formula, system, method, max. long-lived d moment (PM state) [μ_B], largest instantaneous d-shell moment m_inst [μ_B]
α-gallium mononitride, "substitutional vanadium impurity at the Ga site, 1/24 substitution", PBEsol+DMFT, 1.945, 2.201